- double perovskite Ba2MgWO6, antimony incorporated on the magnesium sublattice, 1 out of 4: DFT (PBE) substitutional energy 6.55 eV
- In2Ga2AsSb3 in P1, Al substituting for Ga (next to 4 Sb), 1 in 8: r²SCAN+D3(BJ) (remark: doubtful: it includes the strain energy of another functional's geometry) substitutional energy -0.05 eV
- CaIn2Si2 in P2, #3, arsenic incorporated on the silicon sublattice (5-fold site), 1 out of 12: DFT (PBEsol) substitutional energy -0.78 eV
- PtCuAl4 in I422, #97, cadmium incorporated on the aluminum sublattice, 1 out of 16: DFT (LDA) substitutional energy 0.75 eV
- InSb3Te6 in R3m, #160, chlorine incorporated on the tellurium sublattice (site 2 of 6), 1 out of 24: DFT (LDA) (remark: doubtful: it includes the strain energy of another functional's geometry) substitutional energy -0.78 eV
- NbMo3As4 in Pm, #6, phosphorus incorporated on the arsenic sublattice (site 1 of 4), (001) biaxial strain ε∥ = -1% (ordered-cell indexing), 1 of 16 sublattice sites: DFT (PBE) (remark: doubtful: it includes the strain energy of another functional's geometry) substitutional energy -0.80 eV
- Sn3SSe5, Bi substituting for Se (site 4 of 5) in a sheet, 1 in 15: DFT (r2SCAN) substitutional energy 1.98 eV
- InGaPSb in R3m, Cd substituting for Ga, 1 in 7: MACE-MPA-0 (machine-learned potential) substitutional energy -0.15 eV